{"formula": "RuO2(100) on top of HfC(100)", "xc": "r²SCAN+rVV10", "W_sep [J/m2]": 1.86, "shortest nearest-neighbor distance across the interface [Å]": 1.46, "contact potential difference (CPD) [eV]": 1.53}
{"formula": "ZnSe/Si0.125Ge0.875 on GaAs(110)", "xc": "HSE06 with spin–orbit coupling", "remark": "this method failed a lab check: barrier for electrons", "electron barrier from the first layer into the second layer [eV]": -0.0625}
{"formula": "YOI on PdS2", "xc": "HSE06 with r²SCAN's spin-orbit shift", "computed E_g(bottom layer) [eV]": 2.21, "computed E_g(top layer) [eV]": 4.44}
{"formula": "NaErS2(10-14) on SrZnO2(001), fit 3", "xc": "r²SCAN+rVV10 with HSE06 band edges", "remark": "4f levels left out", "hole barrier from the film into the substrate [eV]": 0.799, "electron barrier from the substrate into the film [eV]": 0.0820}
{"formula": "Nb(110) on top of orthorhombic CaSnO3(010), fit 4", "xc": "r²SCAN+rVV10", "remark": "this method failed a lab check: work of separation", "W_sep [J/m2]": 3.86}
{"formula": "AlInP2(001) [zincblende (100)] on top of Cu2ZnSnS4(001), fit 2", "xc": "r²SCAN+rVV10", "W_sep [J/m2]": 2.22, "shortest nearest-neighbor distance across the interface [Å]": 2.24, "interfacial dipole energy [eV]": -0.441}
{"formula": "Al0.6Sn0.4O1.24N0.31/GaN stack", "xc": "r²SCAN with hybrid band edges", "remark": "a learned potential made the glass", "hole injection barrier [eV]": 0.316}
{"formula": "Ru deposited on BeTe(001)", "xc": "r2SCAN meta-GGA", "γ_int [J/m2]": 1.72}